First-principles data

We ran LAK on r2SCAN geometries on an O atom (bonded to 3 In and 1 Zn; to 2 In and 2 Zn without the defect; 2.53 Å from the defect) at interstitial H (charge -1; as H on metal; nearest metals Zn at 1.6 Å, In at 1.9 Å, Zn at 2.4 Å, Zn at 2.7 Å and In at 2.8 Å) in amorphous In-Zn-O with In:Zn = 1:1 (remark: such values missed their lab check; a learned potential made the glass; usually not the lowest form at this charge) and found that its oxygen-17 quadrupolar coupling C_Q is -2.86 MHz.